Calculated properties

* polar Pca2₁ phase of Hf<sub>0.5</sub>Zr<sub>0.5</sub>O<sub>2</sub> with 6.25 cat.% Al and F on 3.12% of anion sites, zero stress, one Hf<sub>15</sub>Zr<sub>15</sub>Al<sub>2</sub>O<sub>62</sub>F<sub>2</sub> SQS supercell, coherent switching path through the t-phase: r²SCAN+rVV10 (remark: the tetragonal structure is distorted) mean travel of the anions relative to the cations 0.527 Å, effective charge of an anion over its travel -1.87 e
* polar orthorhombic (Pca21) ZrO2 with La on 6.25% of the cation sites and Nb on 6.25% of the cation sites, (001) film at -2% biaxial strain, one quasi-random Zr28La2Nb2O64 cell, uniform polarization reversal through the tetragonal structure: r²SCAN+rVV10 mean travel of the anions relative to the cations 0.588 Å, effective charge of an anion over its travel -2.05 e
* Zn/Hf co-substituted wurtzite AlN with cation-site fractions of 16.7% Zn and 16.7% Hf, -2% biaxially strained (0001) film, disorder represented by a single Al<sub>32</sub>Zn<sub>8</sub>Hf<sub>8</sub>N<sub>48</sub> SQS, concerted polarization flip through the flat-layered hexagonal structure: r²SCAN+rVV10 mean travel of the anions relative to the cations 1.247 Å, effective charge of an anion over its travel -2.91 e
* In/La co-substituted wurtzite AlN with cation-site fractions of 12.5% In and 12.5% La, cell relaxed to zero stress, single Al<sub>36</sub>In<sub>6</sub>La<sub>6</sub>N<sub>48</sub> SQS, all units switched together via the layered hexagonal phase: r²SCAN+rVV10 mean travel of the anions relative to the cations 1.220 Å, effective charge of an anion over its travel -2.97 e
* Hf<sub>0.5</sub>Zr<sub>0.5</sub>O<sub>2</sub>:Lu (Pca2₁, 6.25% cation-site substitution, 1.56% of O sites vacant for charge balance), film orientation (001), biaxial strain -2%, one Hf<sub>15</sub>Zr<sub>15</sub>Lu<sub>2</sub>O<sub>63</sub> SQS, switching path: uniform, via Pbcm, oxygen through the cation planes: r²SCAN+rVV10 mean travel of the anions relative to the cations 0.697 Å, effective charge of an anion over its travel -1.97 e
* polar orthorhombic Hf<sub>0.5</sub>Zr<sub>0.5</sub>O<sub>2</sub> (S.G. 29, Pca21), 3.12% O site vacancies, uncompensated, film orientation (111), biaxial strain 0%, one Hf<sub>16</sub>Zr<sub>16</sub>O<sub>62</sub> SQS, switching path: uniform, via Pbcm, oxygen through the cation planes: r²SCAN+rVV10 mean travel of the anions relative to the cations 0.692 Å, effective charge of an anion over its travel -2.03 e
* wurtzite Al0.75Sc0.25N with Be on 2.08% of the cation sites and O on 2.08% of the anion sites, stress-free, one quasi-random Al35Sc12BeN47O cell, uniform polarization reversal through the layered hexagonal structure: r²SCAN+rVV10 mean travel of the anions relative to the cations 1.088 Å, effective charge of an anion over its travel -2.97 e
* FE o-phase ZrO<sub>2</sub> (Pca2_1) containing clusters of adjacent substitutional Al atoms (12.5% of cations) and compensating O vacancies (3.12% of O sites), uniform switching with interconversion of polar and spacer layers, Zr<sub>28</sub>Al<sub>4</sub>O<sub>62</sub> supercell, no external stress: r²SCAN+rVV10 mean travel of the anions relative to the cations 0.458 Å, effective charge of an anion over its travel -1.96 e
* polar orthorhombic (Pca21) HfO2 with Tb on 12.5% of the cation sites and compensating vacancies on 3.12% of the O sites, stress-free, one quasi-random Hf28Tb4O62 cell, uniform polarization reversal through the tetragonal structure: r²SCAN+rVV10 mean travel of the anions relative to the cations 0.409 Å, effective charge of an anion over its travel -1.99 e
* polar orthorhombic (Pca21) ZrO<sub>2</sub> with Se on 6.25% of the anion sites, zero stress, Zr<sub>32</sub>O<sub>60</sub>Se<sub>4</sub> supercell, homogeneous polarization switching via the tetragonal phase: r²SCAN+rVV10 (remark: the tetragonal structure is no minimum here, so the path may pass by others) mean travel of the anions relative to the cations 0.687 Å, effective charge of an anion over its travel -1.97 e
* ZrO<sub>2</sub>:La (Pca2₁, 6.25% cation-site substitution, 1.56% of O sites vacant for charge balance), film orientation (111), biaxial strain +2%, one Zr<sub>30</sub>La<sub>2</sub>O<sub>63</sub> SQS, switching path: uniform, via Pbcm, oxygen through the cation planes: r²SCAN+rVV10 mean travel of the anions relative to the cations 0.772 Å, effective charge of an anion over its travel -2.02 e
* polar orthorhombic Hf<sub>0.5</sub>Zr<sub>0.5</sub>O<sub>2</sub> (space group 29) with a cation-site Ti fraction of 12.5%, film orientation (001), biaxial strain +2%, one Hf<sub>14</sub>Zr<sub>14</sub>Ti<sub>4</sub>O<sub>64</sub> SQS, switching path: uniform, via Pbcm, oxygen through the cation planes: r²SCAN+rVV10 mean travel of the anions relative to the cations 0.818 Å, effective charge of an anion over its travel -2.08 e
* HfO<sub>2</sub>:Lu (Pca2₁, 6.25% cation-site substitution, 1.56% of O sites vacant for charge balance), film orientation (111), biaxial strain 0%, one Hf<sub>30</sub>Lu<sub>2</sub>O<sub>63</sub> SQS, switching path: uniform, via Pbcm, oxygen through the cation planes: r²SCAN+rVV10 mean travel of the anions relative to the cations 0.701 Å, effective charge of an anion over its travel -2.03 e
* Si,Ti-codoped polar orthorhombic ZrO<sub>2</sub> (Pca2₁) with 3.12% Si and 3.12% Ti on the cation sites, zero stress, one Zr<sub>30</sub>SiTiO<sub>64</sub> SQS supercell, coherent switching path through the t-phase: r²SCAN+rVV10 (remark: the polar phase is strongly distorted) mean travel of the anions relative to the cations 0.432 Å, effective charge of an anion over its travel -1.96 e
* polar orthorhombic Pca21 phase of HfO<sub>2</sub> in which lanthanum replaces 12.5% of the cations, filling consecutive cation planes normal to c one at a time, and 3.12% of the oxygen atoms are removed for charge balance, zero stress, Hf<sub>28</sub>La<sub>4</sub>O<sub>62</sub> supercell, homogeneous polarization switching via the tetragonal phase: r²SCAN+rVV10 (remark: the polar phase is strongly distorted; the tetragonal structure is no minimum here, so the path may pass by others) mean travel of the anions relative to the cations 0.461 Å, effective charge of an anion over its travel -1.91 e